We ran r²SCAN on VMoC2 [No. 194] and found that its mass density is 7.39 g/cm^3, its ΔE vs. competing phases is 93 meV per atom, its cohesion energy is 6.67 eV atom⁻¹ and its electronic density of states at the Fermi level N(E_F) is 0.42 per eV per atom.

We ran r²SCAN+rVV10 on Ca3SiO4Br2 [No. 2] and found that its mass density is 3.52 g/cm^3, its ΔE vs. competing phases is 15 meV per atom and its cohesion energy is 5.63 eV atom⁻¹.

We ran r²SCAN+rVV10 on Ac2AgSbSe5 [No. 62] and found that its mass density is 7.25 g/cm^3 and its cohesion energy is 4.38 eV atom⁻¹.

We ran r²SCAN+rVV10 on Sr9O7 [R-3m] and found that its mass density is 4.57 g/cm^3, its ΔE vs. competing phases is 64 meV per atom, its cohesion energy is 4.94 eV atom⁻¹ and its electronic density of states at the Fermi level N(E_F) is 0.16 per eV per atom.

When Fr4SeCl2 [No. 65] is calculated with r²SCAN, the mass density is 4.56 g/cm^3 and the ΔE vs. competing phases is 66 meV per atom.

We ran r²SCAN+rVV10 on Li2GeSe3 [Cmc21] and found that its mass density is 3.81 g/cm^3, its ΔE vs. competing phases is 1 meV per atom and its cohesion energy is 3.46 eV atom⁻¹.

We ran r²SCAN on Mg4Ti7VO16 [No. 166] and found that its mass density is 4.04 g/cm^3, its ΔE vs. competing phases is 4 meV per atom, its cohesion energy is 6.28 eV atom⁻¹ and its electronic density of states at the Fermi level N(E_F) is 0.18 per eV per atom.

We ran rev-vdW-DF2 on vacancy-ordered double perovskite Cs2TeCl6 [Fm-3m] and found that its mass density is 3.56 g/cm^3. In experiments on it, the density is 3.501 g/cm³ (K2PtCl6 type, 298 K, pycnometry in toluene).

We ran revTPSS on SrLaRhTiO6 [No. 4] and found that its mass density is 6.48 g/cm^3.

We ran r²SCAN+rVV10 on Sr15LaBi12Br4 [No. 20] and found that its mass density is 6.20 g/cm^3, its ΔE vs. competing phases is 96 meV per atom and its cohesion energy is 3.45 eV atom⁻¹.

We ran r²SCAN on ordered In0.25Ga0.75N [No. 8] and found that its mass density is 6.37 g/cm^3, its ΔE vs. competing phases is 55 meV per atom and its cohesion energy is 4.22 eV atom⁻¹.

We ran r²SCAN+rVV10 on MgGa(BO3)(CO3) [No. 13] and found that its mass density is 4.01 g/cm^3 and its cohesion energy is 5.90 eV atom⁻¹.